Computed values

compound & case & theory & remark & result \\
\hline
rutile GeO$_2$ (P42/mnm) doped with Sb on 6.25% of the Ge sites (2.2×10²¹ cm⁻³) & periodic array of neutral dopants, at the undoped r2SCAN lattice, no spin-orbit coupling & LAK on r²SCAN geometries & the same calculation in HSE06 missed its lab check & Moss–Burstein shift from rigid-band filling of the pure host to the same electron concentration 1.848 eV; optical effective mass of the undoped host in the rigid-band approximation at the same electron concentration 0.553 m_e; unscreened plasma energy of the undoped host in the rigid-band approximation at the same electron concentration 2.36 eV \\
heavily doped InSb (F-43m) with 6.25% substitution of In by Sn ([Sn] = 9.0×10²⁰ cm⁻³) & periodic array of neutral dopants, at the undoped r2SCAN+rVV10 lattice, no spin-orbit coupling & HSE06 on r²SCAN geometries & this method missed its lab check; the sampled k-points may miss some valleys & optical band gap widening (undoped host, same electron concentration, jellium background) 1.192 eV; optical effective mass of the undoped host with the same number of electrons added in a jellium background 0.199 m_e; Drude plasma frequency of the pristine host with the same electron concentration and a uniform compensating background 2.50 eV \\
GaAlAs$_2$ (space group P-4m2) in which Si replaces 6.25% of the Ga atoms (6.8×10²⁰ cm⁻³) & ordered alloy, periodic array of neutral dopants, at the undoped r2SCAN lattice, no spin-orbit coupling & r2SCAN & the same calculation in HSE06 missed its lab check; the sampled k-points may miss some valleys & optical band gap widening (undoped host, same electron concentration, jellium background) 0.365 eV; optical effective mass of the undoped host with the same number of electrons added in a jellium background 0.329 m_e; Drude plasma frequency of the pristine host with the same electron concentration and a uniform compensating background 1.69 eV \\
B-doped InGaZnO$_4$ (R3m, 6.25% of Zn sites, 7.7×10²⁰ cm⁻³) & crystal with Ga and Zn in separate layers, periodic array of neutral dopants, at the undoped r2SCAN lattice, site symmetry m, no spin-orbit coupling & r2SCAN & the same calculation in HSE06 missed its lab check; another form is close in energy, and other methods may prefer it & Moss–Burstein shift from rigid-band filling of the pure host to the same electron concentration 1.005 eV; optical effective mass of the undoped host in the rigid-band approximation at the same electron concentration 0.391 m_e; unscreened plasma energy of the undoped host in the rigid-band approximation at the same electron concentration 1.64 eV \\